First-principles data

With EAM (force field), we obtain for trigonal Al$_{2}$MoTi$_{3}$ in P$\bar{3}$m1 (under uniaxial strain of -1.5% in the [0001] direction) an atomic volume of 17.6 Å³ per atom. Calculations on hexagonal PtScTi in P$\bar{6}$2m with HSE06 yield a theoretical energy gap of 0.00 eV. Calculations on tetragonal Ga$_{2}$Se$_{4}$Te in I4/m (under uniaxial strain of +1% in the [001] direction) with LDA yield a theoretical energy gap of 1.32 eV. Calculations on chalcopyrite CuGaTe$_{2}$ (under uniaxial strain of +1% in the [110] direction) with r2SCAN yield a CBM effective mass of 0.07 m_0.